1. tetragonal RhCo(100) (I4₁/amd), d_slab = 5.4 Å: DFT-r2SCAN (remark: doubtful) work function 4.59 eV
2. monoclinic Ni₃Te₂Se₄(010) (C2/m), d_slab = 5.5 Å: r2SCAN+rVV10 work function 5.07 eV
3. monoclinic MgHf₂S₄(110) (C2/m), d_slab = 10.2 Å: DFT-HSE06 work function 4.06 eV
4. monoclinic OsBiSe(010) (P2₁/c), d_slab = 9.6 Å: HISS work function 4.58 eV
5. tetragonal Pt₂Pd₃Cu(101) (P4/mmm), d_slab = 10.7 Å: r2SCAN+SOC work function 4.90 eV
6. monoclinic Zr₂Ti₂N₃(001) (C2/m), d_slab = 10.2 Å: DFT-PBEsol work function 3.56 eV
7. Cu₈Al, (100)-oriented film, parent-cubic {110} orientation, thickness of about 8 Å, with replacement of the outermost copper by silver: DFT (LDA) (remark: doubtful) work function 4.66 eV
8. V2Ru (Cmcm), (001) surface, 8.4 Å film: DFT-r2SCAN work function 4.77 eV